Within DFT-r2SCAN, SiC (P6₃mc, hexagonal) (4H polytype, in shear on (10-10) along [-12-10], other stresses relaxed) is found to have an ε⊥ (normal to the slip plane) at shear strain γ = 21% of 2.8 %, an ε⊥ (normal to the slip plane) at shear strain γ = 24.5% of 3.6 %, an ε⊥ (normal to the slip plane) at shear strain γ = 28% of 4.2 %, an ε⊥ (normal to the slip plane) at shear strain γ = 31.5% of 4.8 % and an ε⊥ (normal to the slip plane) at shear strain γ = 35% of 5.1 %. Within DFT-r2SCAN, an ordered alloy with bismuth at a site fraction x = 1/16 on the silicon sublattice of Si (Fd-3m, cubic) (neutral Si15Bi cell of symmetry F-43m, in shear on (111) along [11-2], other stresses relaxed) is found to have an ε⊥ (normal to the slip plane) at shear strain γ = 42% of -1.3 %, an ε⊥ (normal to the slip plane) at shear strain γ = 44% of -1.7 %, an ε⊥ (normal to the slip plane) at shear strain γ = 45.5% of -2.0 %, an ε⊥ (normal to the slip plane) at shear strain γ = 46.4% of -2.1 %, an ε⊥ (normal to the slip plane) at shear strain γ = 47.2% of -2.3 % and an ε⊥ (normal to the slip plane) at shear strain γ = 49% of -2.7 %. HfO₂ (P2₁/c, monoclinic) (baddeleyite structure, axes a < b < c, β = 100°, in biaxial tension in (001), equal strains in the plane, free along its normal) was studied in DFT-r2SCAN, where its εzz at εxx = εyy = 0.8% equals -0.7 %, its εzz at εxx = εyy = 2% equals -1.7 %, its εzz at εxx = εyy = 4% equals -3.2 %, its εzz at εxx = εyy = 5% equals -3.7 %, its εzz at εxx = εyy = 5.5% equals -3.9 % and its εzz at εxx = εyy = 5.7% equals -3.9 %. Mo (Im-3m) (in shear on (123) along [11-1], other stresses relaxed) was studied in DFT-r2SCAN, where its ε⊥ (normal to the slip plane) at shear strain γ = 1.4% equals 0.2 %, its ε⊥ (normal to the slip plane) at shear strain γ = 3.5% equals 0.5 %, its ε⊥ (normal to the slip plane) at shear strain γ = 7% equals 1.2 %, its ε⊥ (normal to the slip plane) at shear strain γ = 10.5% equals 2.1 %, its ε⊥ (normal to the slip plane) at shear strain γ = 14% equals 3.0 % and its ε⊥ (normal to the slip plane) at shear strain γ = 17.5% equals 4.0 %. Within DFT-r2SCAN, Ga2O3 (C2/m) (β-gallia-type structure, axes b < c < a, β = 104°, in shear on (100) along [00-1], other stresses relaxed) is found to have an ε⊥ (normal to the slip plane) at shear strain γ = 21% of 2.3 % and an ε⊥ (normal to the slip plane) at shear strain γ = 21.9% of 3.2 %. Within DFT-r2SCAN, RuAl (Pm-3m) (under a constant hydrostatic pressure of 8 GPa, in shear on (110) along [001], other stresses relaxed, stress and strain counted from the hydrostatic state) (remark: run without spin, though a magnetic state lies lower at the highest stress) is found to have an ε⊥ (normal to the slip plane) at shear strain γ = 1.4% of 0.0 %, an ε⊥ (normal to the slip plane) at shear strain γ = 3.5% of 0.2 %, an ε⊥ (normal to the slip plane) at shear strain γ = 7% of 0.7 %, an ε⊥ (normal to the slip plane) at shear strain γ = 10.5% of 1.4 %, an ε⊥ (normal to the slip plane) at shear strain γ = 14% of 2.4 % and an ε⊥ (normal to the slip plane) at shear strain γ = 17.5% of 3.6 %. An ordered alloy with cadmium at a site fraction x = 1/8 on the gallium sublattice of GaN (P6₃mc, hexagonal) (wurtzite structure, neutral Ga7CdN8 cell of symmetry P3m1, in shear on (10-10) along [-12-10], other stresses relaxed) was studied in DFT-r2SCAN (remark: run without spin, though a magnetic state lies lower at the highest stress), where its ε⊥ (normal to the slip plane) at shear strain γ = 21% equals 2.2 %, its ε⊥ (normal to the slip plane) at shear strain γ = 24.5% equals 2.9 % and its ε⊥ (normal to the slip plane) at shear strain γ = 28% equals 3.5 %. Al₂O₃ (R-3c, rhombohedral) (corundum-type structure, in biaxial tension in (10-10), equal strains in the plane, free along its normal) was studied in DFT-r2SCAN, where its εzz at εxx = εyy = 0.8% equals -0.5 %, its εzz at εxx = εyy = 2% equals -1.1 %, its εzz at εxx = εyy = 4% equals -2.0 %, its εzz at εxx = εyy = 6% equals -2.9 % and its εzz at εxx = εyy = 8% equals -3.6 %. Within DFT-r2SCAN, an ordered alloy with tin at a site fraction x = 1/8 on the aluminum sublattice of AlN (P6₃mc, hexagonal) (wurtzite structure, neutral Al7SnN8 cell of symmetry P3m1, in shear on (10-10) along [-12-10], other stresses relaxed) (remark: run without spin, though a magnetic state lies lower at the highest stress) is found to have an ε⊥ (normal to the slip plane) at shear strain γ = 1.4% of 0.2 %, an ε⊥ (normal to the slip plane) at shear strain γ = 2.4% of 0.2 %, an ε⊥ (normal to the slip plane) at shear strain γ = 3.5% of 0.3 %, an ε⊥ (normal to the slip plane) at shear strain γ = 7% of 0.6 %, an ε⊥ (normal to the slip plane) at shear strain γ = 10.5% of 1.1 % and an ε⊥ (normal to the slip plane) at shear strain γ = 14% of 1.7 %. Within DFT-r2SCAN, CoSi₂ (Fm-3m, cubic) (fluorite-type structure, in shear on (001) along [100], other stresses relaxed) is found to have an ε⊥ (normal to the slip plane) at shear strain γ = 1.4% of 0.0 %, an ε⊥ (normal to the slip plane) at shear strain γ = 3.5% of -0.1 % and an ε⊥ (normal to the slip plane) at shear strain γ = 7% of -0.5 %. Within DFT-r2SCAN, Rh (Fm-3m, cubic) (under a constant hydrostatic pressure of 8 GPa, in shear on (111) along [11-2], other stresses relaxed, stress and strain counted from the hydrostatic state) is found to have an ε⊥ (normal to the slip plane) at shear strain γ = 1.4% of 0.0 %, an ε⊥ (normal to the slip plane) at shear strain γ = 3.5% of 0.1 %, an ε⊥ (normal to the slip plane) at shear strain γ = 7% of 0.3 %, an ε⊥ (normal to the slip plane) at shear strain γ = 10.5% of 0.8 %, an ε⊥ (normal to the slip plane) at shear strain γ = 12.2% of 1.1 % and an ε⊥ (normal to the slip plane) at shear strain γ = 14% of 1.4 %. Within DFT-r2SCAN, CdTe (F-43m) (in shear on (111) along [1-10], other stresses relaxed) is found to have an ε⊥ (normal to the slip plane) at shear strain γ = 1.4% of 0.0 %, an ε⊥ (normal to the slip plane) at shear strain γ = 3.5% of 0.0 %, an ε⊥ (normal to the slip plane) at shear strain γ = 7% of 0.0 %, an ε⊥ (normal to the slip plane) at shear strain γ = 10.5% of 0.0 %, an ε⊥ (normal to the slip plane) at shear strain γ = 14% of -0.1 % and an ε⊥ (normal to the slip plane) at shear strain γ = 17.5% of -0.3 %. Within DFT-r2SCAN, an ordered alloy with gallium at a site fraction x = 1/8 on the indium sublattice of InP (F-43m, cubic) (neutral In7GaP8 cell of symmetry F-43m, in shear on (111) along [11-2], other stresses relaxed) is found to have an ε⊥ (normal to the slip plane) at shear strain γ = 1.4% of 0.0 %, an ε⊥ (normal to the slip plane) at shear strain γ = 3.5% of 0.0 %, an ε⊥ (normal to the slip plane) at shear strain γ = 7% of 0.0 %, an ε⊥ (normal to the slip plane) at shear strain γ = 10.5% of 0.0 %, an ε⊥ (normal to the slip plane) at shear strain γ = 14% of 0.0 % and an ε⊥ (normal to the slip plane) at shear strain γ = 17.5% of -0.2 %. Within DFT-r2SCAN, NiAl (Pm-3m) (in biaxial tension in (100), equal strains in the plane, free along its normal) (remark: past the first instability in r2SCAN) is found to have an εzz at εxx = εyy = 20% of -10.4 %, an εzz at εxx = εyy = 22% of -10.8 %, an εzz at εxx = εyy = 24% of -11.2 %, an εzz at εxx = εyy = 26% of -11.5 % and an εzz at εxx = εyy = 28% of -11.9 %. Within DFT-r2SCAN, Ru (P6₃/mmc, hexagonal) (in biaxial tension in (10-10), equal strains in the plane, free along its normal) is found to have an εzz at εxx = εyy = 0.8% of -0.5 %, an εzz at εxx = εyy = 2% of -1.2 % and an εzz at εxx = εyy = 4% of -2.3 %. Within DFT-r2SCAN, ZrO₂ (P4₂/nmc, tetragonal) (tetragonal structure, in shear on (010) along [001], other stresses relaxed) is found to have an ε⊥ (normal to the slip plane) at shear strain γ = 1.4% of 0.0 %, an ε⊥ (normal to the slip plane) at shear strain γ = 2.4% of 0.1 %, an ε⊥ (normal to the slip plane) at shear strain γ = 3% of 0.2 %, an ε⊥ (normal to the slip plane) at shear strain γ = 3.5% of 0.2 %, an ε⊥ (normal to the slip plane) at shear strain γ = 4.4% of 0.4 % and an ε⊥ (normal to the slip plane) at shear strain γ = 5.2% of 0.5 %. NiSi (Pnma) (MnP-type structure, axes b < a < c, in shear on (101) along [010], other stresses relaxed) was studied in DFT-r2SCAN, where its ε⊥ (normal to the slip plane) at shear strain γ = 1.4% equals 0.0 %, its ε⊥ (normal to the slip plane) at shear strain γ = 3.5% equals 0.2 %, its ε⊥ (normal to the slip plane) at shear strain γ = 7% equals 0.8 %, its ε⊥ (normal to the slip plane) at shear strain γ = 8.8% equals 1.1 %, its ε⊥ (normal to the slip plane) at shear strain γ = 10.5% equals 1.5 % and its ε⊥ (normal to the slip plane) at shear strain γ = 11.4% equals 1.8 %. Within DFT-r2SCAN, Ag (Fm-3m, cubic) (in shear on (111) along [11-2], other stresses relaxed) is found to have an ε⊥ (normal to the slip plane) at shear strain γ = 17.5% of 0.7 % and an ε⊥ (normal to the slip plane) at shear strain γ = 21% of 0.8 %. Within DFT-r2SCAN, Ir (Fm-3m, cubic) (in shear on (110) along [1-10], other stresses relaxed) is found to have an ε⊥ (normal to the slip plane) at shear strain γ = 1.4% of 0.0 %, an ε⊥ (normal to the slip plane) at shear strain γ = 3.5% of 0.0 %, an ε⊥ (normal to the slip plane) at shear strain γ = 7% of 0.0 % and an ε⊥ (normal to the slip plane) at shear strain γ = 10.5% of 0.1 %. GaAs (F-43m, cubic) (in biaxial tension in (111), equal strains in the plane, free along its normal) was studied in DFT-r2SCAN, where its εzz at εxx = εyy = 24% equals -7.4 %. Ta (Im-3m) (in shear on (123) along [11-1], other stresses relaxed) was studied in DFT-r2SCAN, where its ε⊥ (normal to the slip plane) at shear strain γ = 1.4% equals -0.1 %, its ε⊥ (normal to the slip plane) at shear strain γ = 3.5% equals -0.2 %, its ε⊥ (normal to the slip plane) at shear strain γ = 7% equals -0.4 %, its ε⊥ (normal to the slip plane) at shear strain γ = 8.8% equals -0.6 %, its ε⊥ (normal to the slip plane) at shear strain γ = 9.6% equals -0.7 % and its ε⊥ (normal to the slip plane) at shear strain γ = 10.5% equals -0.8 %. Al (Fm-3m) (in shear on (001) along [110], other stresses relaxed) was studied in DFT-r2SCAN (remark: past the first instability in r2SCAN), where its ε⊥ (normal to the slip plane) at shear strain γ = 21% equals 5.1 %, its ε⊥ (normal to the slip plane) at shear strain γ = 22.5% equals 5.8 %, its ε⊥ (normal to the slip plane) at shear strain γ = 24.5% equals 6.8 % and its ε⊥ (normal to the slip plane) at shear strain γ = 28% equals 8.5 %. Si₃N₄ (P6₃/m, hexagonal) (β-Si3N4-type structure, in shear on (01-10) along [2-1-10], other stresses relaxed) was studied in DFT-r2SCAN (remark: past the peak, where the crystal may have given way), where its ε⊥ (normal to the slip plane) at shear strain γ = 20.6% equals -0.4 %. SiO₂ (P3₁21, trigonal) (α-quartz structure, in shear on (11-20) along [0001], other stresses relaxed) was studied in DFT-r2SCAN (remark: the indices depend on the axes' setting, which may be turned 180° about c from the usual one), where its ε⊥ (normal to the slip plane) at shear strain γ = 10.5% equals 2.9 %. WSi2 (I4/mmm) (C11b structure, in shear on (001) along [100], other stresses relaxed) was studied in DFT-r2SCAN (remark: past the first instability in r2SCAN), where its ε⊥ (normal to the slip plane) at shear strain γ = 24.5% equals 3.0 %, its ε⊥ (normal to the slip plane) at shear strain γ = 26.2% equals 4.0 % and its ε⊥ (normal to the slip plane) at shear strain γ = 28% equals 5.9 %.